Calculated properties

Compound & Symmetry & System & Functional & Remark & Result \\
\hline
ordered Mg$_{0.6}$Zn$_{0.4}$S & Immm, #71 & -3% uniaxial strain along [010] & GGA-PBEsol & doubtful & m$_{h}$* (harmonic average over directions) 0.674 m_e \\
Al2 Ga4 P3 Sb3 & P$\bar{4}$m2, #115 & +1.2% uniaxial strain along [110] & GGA-PBE & doubtful: the gap is so narrow that the bands may be inverted & m$_{h}$* (harmonic average over directions) 0.087 m_e \\
Ca1 Mo1 O6 Zr1 & P312, #149 & - & GGA-PBE & doubtful & m$_{h}$* (harmonic average over directions) 3.851 m_e \\
LN-type ZnTiO$_{3}$ & - & +0.5% uniaxial strain along [1-100] & GGA-PBE & - & m$_{h}$* (harmonic average over directions) 1.990 m_e; E(ε) − E(0) 0.139 meV atom⁻¹; tension-positive uniaxial stress 0.964 GPa \\
N2 Si1 Zn1 & R3m, #160 & - & DFT-LDA & - & m$_{h}$* (harmonic average over directions) 0.647 m_e; G$_{H}$ 98.74 GPa; modulus of elasticity (Hill average) 254.2 GPa; C$_{11}$ 357.9 GPa; C$_{12}$ 130.4 GPa \\
ordered Ga$_{1.5}$Al$_{0.5}$O$_{3}$ & R3, #146 & +3% biaxial strain in the (0001) plane & GGA-PBE & - & m$_{h}$* (harmonic average over directions) 1.732 m_e; E(ε) − E(0) 23.16 meV atom⁻¹; ⟨σ$_{∥}$⟩ (tension positive) 12.48 GPa \\
B2S2Te & I41md & at 1.5 GPa & GGA-PBEsol & - & m$_{h}$* (harmonic average over directions) 0.425 m_e \\
ordered InSe$_{0.75}$S$_{0.25}$ & P3m1, #156 & - & PBE+D3(BJ) & - & m$_{h}$* (harmonic average over directions) 0.159 m_e; G$_{H}$ 15.13 GPa; modulus of elasticity (Hill average) 38.62 GPa; C$_{11}$ 66.41 GPa; C$_{12}$ 22.21 GPa \\